DFT results

Q: What does DFT-PBEsol give for the band of the antisymmetric deformation of CH3 bonded to N (the lower in wavenumber of 2 such; 2 modes per cell) at the reacting site before the step NMe2* + H* → HNMe2 (earlier: HNMe2 dissociates at a bond to H) on Ru(0001) (clean) (cell area 1.0 nm²) (remark: such values missed their lab check in r2SCAN+rVV10)?
A: The harmonic wavenumber (intensity-weighted mean) is 1289 cm-1.

Task: estimate the scalar-relativistic MP2 result for an isolated Cd⁰–Xe⁰ atom pair (lowest potential curve found, separated-atom asymptote set to zero) (remark: not checked against measurements).
Answer: interaction energy (0.9 Å apart) 473.5 eV, interaction energy (1 Å apart) 301.0 eV, interaction energy (1.1 Å apart) 193.2 eV, interaction energy (1.2 Å apart) 126.2 eV, interaction energy (1.3 Å apart) 84.19 eV and interaction energy (1.4 Å apart) 57.24 eV

Q: What does r²SCAN+rVV10 give for the reaction Hf* + F* + CH3COOH(g) → Hf(CH3COO)* + HF(g) at a top Hf atom (originally bonded to already come out onto the surface, 6.3 Å from its site, and has 6 F) on F-terminated m-HfO2(-111) (18.3 F nm⁻²) (after surface restructuring, in a cell of 1.31 nm²) (remark: not checked against measurements; a state may be metastable; the surface has many rebuilt forms, and lower ones may exist; the surface is metastable, as it has a lower form)?
A: The reaction energy of the ligand's uptake is -0.32 eV.

Task: estimate the a mean-field microkinetic model on r²SCAN+rVV10//rev-vdW-DF2 (worse than guessing on published processes) result for thermal ALD of NiSi2 on Si-terminated NiSi2(111) using Ni(acac)2 followed by SiH3N(CH3)2 (doses: 10 Pa for 2 s then 100 Pa for 10 s, with 5 s purges, acac: acetylacetonate) (remark: this model missed its lab check; the model has no sink for the precursor's carbon, so any that stays limits growth; saturation is unsure, as dense layers rebuild the surface; no growth of NiSi2, with solid SiO2 favoured; that may be false, as this functional puts deposition too far uphill).
Answer: net Ni growth per cycle (100 °C) 0.00 atoms/nm², net Si growth per cycle (100 °C) 0.00 atoms/nm², net Ni growth per cycle (300 °C) 0.00 atoms/nm², net Si growth per cycle (300 °C) 0.00 atoms/nm², net Ni growth per cycle (400 °C) 0.00 atoms/nm² and net Si growth per cycle (400 °C) 0.00 atoms/nm²

Q: What does r²SCAN on HSE06 geometries give for N on O's site in HfSiO4 (space group I41/amd) (charge 0, spin 1/2, about Cs symmetry, nucleus: Hf with 7 O at 2.11 to 2.31 Å and 1 N at 2.27 Å, 2.27 Å from the atom with the most spin)?
A: The net spin on the atom (in its Voronoi cell) is -0.011 electrons.

Q: What does ωB97X-D3(BJ) give for gaseous FeCp2⁺ (doublet, cation of: bis(cyclopentadienyl)iron)?
A: The Hirshfeld charge on the Fe atom is 0.24 e, the Hirshfeld charge on each cyclopentadienyl ligand is 0.38 e, the Hirshfeld spin population on the Fe atom is 1.10 and the Hirshfeld spin population on each cyclopentadienyl ligand is -0.05.

Q: What does PBEsol on r²SCAN+rVV10 geometries give for LaScO3 with the perovskite structure ((001) layer biaxially strained by -2%, P21/m space group, pseudocubic a axis no longer than b) (remark: not checked against measurements)?
A: The mean Born effective charge of O along a is -2.81 e, the mean Born effective charge of O along b is -2.69 e and the mean Born effective charge of O along c is -2.77 e.

Q: What does DD-PBE0 on HSE06 geometries give for an arsenic-for-silicon substitution neighboring a boron-for-silicon substitution in α-quartz silica (charge -1, spin 1/2, about C1 symmetry, nucleus: Si with 4 O at 1.60 to 1.63 Å, 3.19 Å from the atom with the most spin) (remark: this charge is never the stable one; the isotropic part lacks core polarization)?
A: The isotropic ²⁹Si hyperfine coupling a is -3.40 MHz and the axial ²⁹Si hyperfine coupling b (A∥ = a + 2b) is -2.33 MHz.

Task: estimate the LAK on r²SCAN geometries result for a Ga atom (bonded to 6 O at 1.88 to 2.27 Å) in amorphous Ga2O3 (non-defective cell, melt-quench realization 1) (remark: such values missed their lab check; a learned potential made the glass).
Answer: quadrupole coupling C_Q of ⁷¹Ga 24.3 MHz

Task: estimate the ωB97M-V//ωB97X-D3(BJ) result for the gas-phase dissociation W(NtBu)2(NMe2)2⁻ → W(NtBu)2(NMe2) + NMe2⁻ (remark: not checked against measurements).
Answer: dissociation energy at 0 K 3.32 eV

Q: What does r²SCAN+rVV10 give for the etch step *IrBr2 + *Br → IrBr3(g) (the Ir is an adatom, and takes Br from the terrace) on Ir(111) with 1.0 Br per nm² on its terrace (1.02 nm² cell) (remark: not checked against measurements; the open-shell product is less sure)?
A: The reaction energy (to the separated products) is 5.32 eV and the desorption energy of the gaseous product (from its lowest adsorbed form found) is 5.17 eV.

Task: estimate the DFT (LDA) result for wurtzite Al0.67Sc0.33N with Mg on 4.17% of the cation sites and O on 4.17% of the anion sites (stress-free, one quasi-random Al30Sc16Mg2N46O2 cell, uniform polarization reversal through the layered hexagonal structure) (remark: the same calculation in r2SCAN+rVV10 missed its lab check; real films switch at far lower fields).
Answer: intrinsic coercive field from the path's steepest slope (forward) 6.3 MV/cm and intrinsic coercive field from the path's steepest slope (backward) 6.4 MV/cm